Calculated properties

| formula | system | functional | remark | result |
|---|---|---|---|---|
| the reaction EtCpH* → (EtCp)* + H* on Rh(211) | EtCpH: 1-ethylcyclopentadiene | rev-vdW-DF2 | this method missed its lab check | Ea from the adsorbed reactant 0.55 eV; Ea,app (from the gas-phase reactant) -2.41 eV |
| the reaction Mo((CH3)3CN)* → Mo* + (CH3)3CN* on Mo/Si-terminated tetragonal MoSi2(110) | - | r²SCAN+rVV10//rev-vdW-DF2 | the same calculation in rev-vdW-DF2 missed its lab check; the saddle is mainly another motion than the bond's breaking | Ea from the adsorbed reactant 0.35 eV |
| the reaction cyclo[C(CH2CH3)CH2CH2CHCHCH]* → cyclo[C(CH2CH3)CH2CHCHCHCH]* + H* on Mo(321) | - | RPBE//rev-vdW-DF2 | - | Ea from the adsorbed reactant 0.58 eV; Ea,app (from the gas-phase reactant) -0.56 eV |
| Ru(OH)* → Ru* + OH* on the Ru(10-11) surface | - | RPBE//rev-vdW-DF2 | - | Ea from the adsorbed reactant 1.00 eV |
| surface reaction NH₂N_ads → NHN_ads + H_ads on single-crystal Ir(111) | - | rev-vdW-DF2 | this method missed its lab check | Ea from the adsorbed reactant 1.04 eV |
| the reaction TaH2Cp2* → TaH2(Cp)* + (Cp)* on Si-terminated TaSi2(10-12) | - | optB88-vdW//rev-vdW-DF2 | the same calculation in rev-vdW-DF2 missed its lab check; the barrier may be far too high, as the path may not begin at the reactant's lowest pose | Ea from the adsorbed reactant 1.22 eV |
| the reaction Al(C2H5)F2* → AlF2* + C2H5* on Al/Rh-terminated RhAl(110) | - | optB88-vdW//rev-vdW-DF2 | the same calculation in rev-vdW-DF2 missed its lab check | Ea from the adsorbed reactant 0.85 eV; Ea,app (from the gas-phase reactant) -1.18 eV |
| the reaction Al(CH3CH(CH3)O)(N(CH3)2)2* → Al(CH3CH(CH3)O)(N(CH3)2)* + N(CH3)2* on Al-terminated γ-TiAl(110) | - | RPBE//rev-vdW-DF2 | - | Ea from the adsorbed reactant 0.52 eV; Ea,app (from the gas-phase reactant) -0.76 eV |
| the reaction cyclo[CH(SiCl3)CHCHCHCH]* → (Cp)* + SiCl3* on Si-terminated IrSi(011) (axes b < a < c) | - | rev-vdW-DF2 | this method missed its lab check | Ea from the adsorbed reactant 1.64 eV; Ea,app (from the gas-phase reactant) -0.20 eV |
| the reaction CH3C* → CH3* + C* on Si-terminated MnP-type RhSi(011) (axes b < a < c) | - | r²SCAN+rVV10//rev-vdW-DF2 | the same calculation in rev-vdW-DF2 missed its lab check | Ea from the adsorbed reactant 1.85 eV |
| conversion of the adsorbed acetylacetonate complex Al(acac)Cl to Al(acac)* and Cl* on Al₃Sc(111) terminated by a mixed aluminum–scandium layer | acac: acetylacetonate | optB88-vdW//rev-vdW-DF2 | the same calculation in rev-vdW-DF2 missed its lab check; an earlier saddle may be higher | Ea from the adsorbed reactant 0.35 eV |
| the reaction CHOH* → CH* + OH* on Al/Ni-terminated NiAl(110) | - | rev-vdW-DF2 | this method missed its lab check | Ea from the adsorbed reactant 0.25 eV |